Simulation summary

rev-vdW-DF2 predicts that the band of the antisymmetric deformation of CH3 bonded to Si (6 modes per cell) at the reacting site before the step O-SiMe3* + MgCp2 → O-Mg(C5H5)* + Si(C5H5)Me3 (earlier: SiMe3(NMe2) binds at O-H and loses NMe2 as HNMe2) on SiO2(101) (α-cristobalite, 4.9 single silanols/nm²) (1.6 nm² surface cell) (remark: not checked against measurements) has an infrared intensity (per cell, field normal to the surface) of 8.7 km/mol.